Si(NH2)F2-N(SiH3)2 + HO2⁻ (O-O intact) in aqueous solution, Si-N bond cleavage (silicon nitride cluster model), 3 further explicit waters, etchant at 1 mol/L, associative path by LC-ωPBE-D3(BJ)/SMD//B3LYP-D4 (remark: this method missed its lab check; in ωB97M-V/SMD it lies below a neighboring minimum, so is no barrier from that side) => Gibbs energy of the fourth transition state relative to the separated reactants (2 H transfers, 25 °C) -10.1 kJ/mol
aqueous cleavage of the Si-O bond of SiF3-OSiH3 (a cluster model of SiO2) by water (helped by acetic acid), 3 further explicit waters, etchant at 1 mol/L, associative path by PBE0-D3(BJ)/SMD//B3LYP-D4 (remark: this method missed its lab check) => Gibbs energy of the fourth transition state relative to the separated reactants (Si-O breaks, 25 °C) 33.1 kJ/mol, Gibbs energy of the product complex relative to the separated reactants (25 °C) 19.9 kJ/mol
breaking of the Si-N bond in a cluster model of SiCN, SiF3-NHCH3, on reaction with H3PO4 in the aqueous phase, 3 further explicit waters, etchant at 1 mol/L, associative path by LC-ωPBE-D3(BJ)/SMD//B3LYP-D4 (remark: this method missed its lab check; in ωB97M-V/SMD it lies below a neighboring minimum, so is no barrier from that side) => Gibbs energy of the fourth transition state relative to the separated reactants (H transfer, 25 °C) -69.9 kJ/mol
the aqueous cleavage of the Si-Si bond of Si(SiH3)F2-SiH3 (a cluster model of silicon) by HF2⁻, 4 further explicit waters, etchant at 1 mol/L, associative path by r²SCAN-D4/SMD//B3LYP-D4 (remark: this method missed its lab check; in ωB97M-V/SMD it lies below a neighboring minimum, so is no barrier from that side) => Gibbs energy of the fourth transition state relative to the separated reactants (2 H transfers, 25 °C) 13.3 kJ/mol
HF2⁻-mediated Ti–O bond cleavage in the Ti(OSiH3)2(OH)-OSiH3 cluster model of titanium silicate in aqueous solution, 3 further explicit waters, etchant at 1 mol/L, a path on which the metal first binds the new group by r²SCAN-D4/SMD//B3LYP-D4 (remark: this method missed its lab check; no saddle was found, so a constrained structure stands in for it; includes the metal's uptake of water; the metal may hold too few waters; forms with a further bridge, which can be much lower, were left out) => Gibbs energy of the fourth transition state relative to the separated reactants (Ti-O breaks, 25 °C) -9.1 kJ/mol
the aqueous cleavage of the Si-O bond of Si(NH2)3-OSiH3 (a cluster model of silicon oxynitride) by HF with H3PO4, 3 further explicit waters, etchant at 1 mol/L, its parts already together, associative path by ωB97M-V/C-PCM//B3LYP-D4 (remark: this method missed its lab check) => Gibbs energy of the fourth transition state relative to the separated reactants (Si-O forms and H transfer, 25 °C) -19.8 kJ/mol, Gibbs energy of the fourth intermediate relative to the separated reactants (adduct, 25 °C) -130.6 kJ/mol, Gibbs energy of the fifth transition state relative to the separated reactants (Si-O breaks and 2 H transfers, 25 °C) -28.2 kJ/mol, Gibbs energy of the product complex relative to the separated reactants (25 °C) -74.4 kJ/mol
attack of HF(aq) that breaks the Si–N bond of SiF3-N(SiH3)2 (a cluster representing silicon nitride), 4 further explicit waters, etchant at 1 mol/L, associative path by LC-ωPBE-D3(BJ)/SMD//B3LYP-D4 (remark: this method missed its lab check) => Gibbs energy of the fourth transition state relative to the separated reactants (Si-N breaks, 25 °C) -14.6 kJ/mol, Gibbs energy of the product complex relative to the separated reactants (25 °C) -27.5 kJ/mol